Computed values

N(CH3)3(ads) → CH3N(CH2)CH3(ads) + H(ads) on Al-terminated γ-TiAl(110) by harmonic transition-state theory on optB88-vdW//rev-vdW-DF2 (remark: the same calculation in rev-vdW-DF2 missed its lab check on barriers) -> log10 kf(200 °C) in s⁻¹ -2.9, log10 kf(300 °C) in s⁻¹ -0.2, log10 kf(400 °C) in s⁻¹ 1.7, log10 of the site-normalized backward rate constant in s⁻¹ at unit coverages, 300 °C -0.5, log₁₀ of the surface reaction probability per collision from the gas phase at 300 °C -7.8
interstitial O in a stack of monoclinic HfO2(001) sandwiched between TaN(001) electrodes, 3.4 Å inside the electrode from interface 1, 7.5×10¹³ per cm² by hybrid DFT (HSE06) (remark: one site in one model; unstable Bader basins) -> atoms-in-molecules (AIM) net charge on the oxygen atom -1.32 e
wurtzite AlN with Mg on 16.7% of the cation sites and Ta on 8.33% of the cation sites, stress-free, one quasi-random Al36Mg8Ta4N48 cell, single domain by DFT-PBEsol (remark: not checked against measurements) -> C11 316 GPa, C12 130 GPa, C13 111 GPa, C33 260 GPa, C44 95 GPa
wurtzite GaN (space group P63mc), F on N's site next to F on N's site, in its lowest form at each charge by hybrid DFT (HSE06) (remark: not checked against measurements) -> V_rel (q = 0) 9.5 Å3, rate of change of formation energy with (001) in-plane biaxial tensile strain at charge 0 -217 meV/%, lowest slope of formation energy vs. tensile strain among defect orientations, uniaxial stress along [100], charge 0 -131 meV/%, dE_f/dε for uniaxial stress ∥ [100] (ε > 0 in tension, q = 0, max. over orientations) -11 meV/%
Sc adatom on the Al/Sc-terminated (211) surface of Cu3Au-type Al3Sc, ideal cut, lowest-energy termination by RPBE + transition-state theory with r²SCAN vibrations (remark: the same calculation in r2SCAN missed its lab check on pure metals' adatoms; a lower path may exist; uses lower magnetic states in which it wasn't relaxed) -> log10 of the defect diffusion coefficient in cm²/s at 300 °C perpendicular to [01-1] -13.2, log₁₀ δD (surface mass transport, cm³/s, 100 °C, across [01-1], stoichiometric) -44.8, log₁₀ δD (surface mass transport, cm³/s, 300 °C, across [01-1], stoichiometric) -32.1, log₁₀ δD (surface mass transport, cm³/s, 400 °C, across [01-1], stoichiometric) -28.6
gas-phase ion-pair formation e⁻ + RuCpMe(CO) → RuMe(CO)⁺ + Cp⁻ + e⁻ by r²SCAN-D4//ωB97X-D3(BJ) (remark: not checked against measurements) -> thermodynamic threshold (T = 0 K) 9.49 eV
amorphous TiO2 film surface with an areal OH density of 4.1/nm², reaction O-H* + Ru(tmm)(CO)3 → O-Ru(CO)3(tmm·H)* (Ru(tmm)(CO)3 = tricarbonyl(trimethylenemethane)ruthenium) at a full inhibitor layer of butanethiol (bound by BuSH + OH* → C4H9S* + H2O; 2.7 per nm²), less one molecule per cell,, 1.46 nm² cell, gas at 10 Pa by transition-state theory on HSE06-D3(BJ)//r²SCAN+rVV10 (remark: not checked against measurements; one patch of a glass that a learned potential made; the product can fall back, so it assumes a further step that takes 1 s; with estimated vibrations) -> log10(net TOF / s⁻¹) at 150 °C, without competing reactions -5.4, log10(net TOF / s⁻¹) at 250 °C, without competing reactions -6.3, log10(net TOF / s⁻¹) at 350 °C, without competing reactions -7.5
In-Ga-Zn oxide (amorphous, 1:1:4 metal atomic ratio), In atom (neighbours O at 2.03, 2.05, 2.08 and 2.10 Å; nearest metal Zn at 3.00 Å; 5.07 Å from the defect) at an O vacancy (charge +1; the missing O was bonded to 3 Zn; nearest metals Zn at 1.9 Å, Zn at 1.9 Å, Zn at 2.5 Å, Zn at 3.0 Å and Zn at 3.0 Å) by LAK on r²SCAN geometries (remark: not checked against measurements; a learned potential made the glass; it may ionize in a larger cell; the isotropic part lacks core polarization; this form is never the stable one in HSE06) -> isotropic part of the ¹¹⁵In hyperfine tensor 200 MHz, ¹¹⁵In HFCC (smallest-magnitude principal component) 197 MHz, ¹¹⁵In hyperfine interaction along the principal axis of second-strongest coupling 197 MHz, ¹¹⁵In HFCC (largest-magnitude principal component) 204 MHz
InGaZnO4 (amorphous, low density, 5.24 g/cm³), Ga atom (bonded to 4 O; 3.91 Å from the defect) at interstitial H (charge +1; as a hydroxyl; nearest metals In at 2.6 Å, Zn at 2.7 Å, Zn at 2.7 Å, Zn at 2.7 Å and Ga at 3.3 Å) by DFT (r2SCAN) (remark: not checked against measurements; a learned potential made the glass; without the cell's charged background, about 0.2 eV higher per unit of positive charge; with the core hole its sign may differ) -> Ga 1s XPS binding energy shift (initial-state approximation) referenced to the mean of all Ga sites in the defect-free film -0.12 eV, Ga 1s binding energy shift in the initial-state approximation, relative to the same atom without the defect 0.02 eV
bare, unpassivated (001) surface of the monoclinic polymorph of HfO2, O atom (in ClMoO2; bonded to Mo) of reacted MoO2Cl2 (split into ClMoO2 (on Hf and O) and Cl (on Hf)), coverage 0.95 per nm² by PBEsol ΔSCF on r²SCAN+rVV10 geometries (remark: its lab check passed, but had no case like this; the surface is metastable, as it has a lower form; other products may be lower) -> O 1s binding energy (referenced to the vacuum level of the adsorbate-free surface, calibrated to one measured line) 536.47 eV, EB(O 1s) − EB(substrate O 1s) 0.29 eV
(2×2)-O/Ru(0001) (0.25 ML, hcp hollow), surface Ru atom (bonded to O and 9 Ru, and to Cl of the adsorbate; 1.1 Å below the adsorbate-free surface's top heavy atom; one of 4 alike) beside reacted PCl3 (split into ClP (on O and Ru) and 2 × Cl (on Ru)), coverage 0.99 per nm² by RPBE ΔSCF on r²SCAN+rVV10 geometries (remark: its lab check passed, but had no case like this; other products may be lower) -> Ru 3d5/2 core-level binding energy relative to EF (calibrated against one experimental peak) 280.11 eV, EB(Ru 3d5/2) − EB(substrate Ru 3d5/2) 0.12 eV
aqueous-phase F⁻ attack that cleaves the Si–N bond of the SiN_x model cluster Si(NHSiH3)2F-NHSiH3, 3 further explicit waters, etchant at 1 mol/L, an alternative to the lowest path found, associative path by LC-ωPBE-D3(BJ)/SMD//B3LYP-D4 (remark: this method missed its lab check; ωB97M-V's Si-N barriers are far below those from measured etch rates) -> maximum Gibbs energy rise from the reactants or any minimum to a later transition state at 25 °C 94.0 kJ/mol
the reaction Al(N(CH3)2)Cl* → AlCl* + N(CH3)2* on Al/Rh-terminated RhAl(110) by harmonic transition-state theory on optB88-vdW//rev-vdW-DF2 (remark: the same calculation in rev-vdW-DF2 missed its lab check on barriers) -> log10 kf(200 °C) in s⁻¹ 4.7, log10 kf(300 °C) in s⁻¹ 6.1, log10 kf(400 °C) in s⁻¹ 7.1, log10 of the site-normalized backward rate constant in s⁻¹ at unit coverages, 300 °C 10.8
SiOCN (amorphous, 11 at% H, model formula Si40O40N18C10H14), reaction Si-N + NH3 → Si-NH2 + H-N of one molecule with one Si-N bond, at the bond with the lowest transition state found by r²SCAN on r²SCAN+rVV10 geometries (remark: barely checked against measurements; the glass is a bond-switching model; probably about 0.2 eV too low, to judge by coupled cluster on molecules; includes the molecule's move from another atom, where it may react more easily) -> barrier height from the molecule's lowest-energy configuration adjacent to the bond 0.71 eV
1,2,4-triazole adsorbed on TiN(111), with a full layer of O in the places of the next N, coverage 1.08 per nm², intact by r²SCAN+rVV10 (remark: an idealized termination; a bond of the surface opens) -> deformation energy of the surface 1.41 eV, E(adsorbate in adsorbed geometry) − E(relaxed free adsorbate) 0.06 eV, E_int between the deformed adsorbate and surface -2.26 eV, ΔEc,nl on adsorption (nonlocal dispersion term) -0.15 eV
Co substituting for Si at the (011) twin boundary in C54 TiSi2, one solute atom per 1.13 nm², with a the shortest axis and c the longest by RPBE (remark: not checked against measurements) -> Δ(2γ_int) per solute atom in the Rice-Wang model, solute at its most stable site on either fracture surface (negative = embrittling) -1.04 eV